optB86b-vdW on r2SCAN geometries run on tetragonal IrO2 (iridium dioxide) in #136, Bi dissolved, Δμi ≤ 0 and vacancy E_f ≥ 0 as the only bounds on the rich limits, no limits from other compounds (remark: the same calculation in r2SCAN missed its lab check) finished: equilibrium activation energy of diffusion by Ir vacancies, from its most stable site (Ir-rich) = 7.16 eV, equilibrium activation energy of diffusion by Ir vacancies, from its most stable site (O-rich) = 4.32 eV